DFT results

| compound | case | functional | remark | r(Cl-Zr) [Å] | height h above the top non-H atom of the adsorbate-free slab [Å] |
|---|---|---|---|---|---|
| beta-Ga2O3 (010) (clean surface) | Cl atom (in Cl3Zr; bonded to Zr) of reacted ZrCl4 (split into Cl3Zr (on Ga and O) and Cl (on Ga)), surface coverage 0.73 nm⁻² | r2SCAN+rVV10 | the surface is metastable, as it has a lower form; other products may be lower | 2.38 | 3.9 |